diamond cubic silicon (space group Fd3̄m, cubic), pair made of substitutional nitrogen and an oxygen interstitial, charge 0, C1 symmetry, local vibrational mode: the 2nd highest of 4
functional: HSE06 at r2SCAN's lattice
harmonic wavenumber (64-site cell, one k-point): 763 cm-1